Calculated properties

With r2SCAN+rVV10, we obtain for Mg/graphene (single adatom) a distance to the nearest C atom (at the easiest hop's saddle) of 3.69 Å, a height above the clean surface's outermost atom (at the easiest hop's saddle) of 3.65 Å, a Bader charge (at the easiest hop's saddle) of 0.06 e and a magnitude of its Hirshfeld spin moment (at the easiest hop's saddle) of 0.00 μB.